Computed values

* CoMnNi3 (space group Cm): MEAM (force field) polycrystalline transverse sound velocity 2.977 km s⁻¹, Debye temperature Θ_D from the average sound velocity 443.2 K
* B2Ru2Tb (space group I4/mmm): GGA-PBEsol polycrystalline transverse sound velocity 2.590 km s⁻¹, Debye temperature Θ_D from the average sound velocity 353.8 K
* Ba3SrSn8 (space group Pmn21): PET-OMAD-S (machine-learned potential) polycrystalline transverse sound velocity 1.507 km s⁻¹, Debye temperature Θ_D from the average sound velocity 154.1 K
* La2YCu3O6 (space group C2/m): SevenNet-0+D3(BJ) (machine-learned potential) polycrystalline transverse sound velocity 2.039 km s⁻¹, Debye temperature Θ_D from the average sound velocity 267.1 K